Calculated properties

According to PBE, NdFeCuSi₃ [P6̄m2, #187] has a magnetization M of 0.52 Bohr magnetons per atom.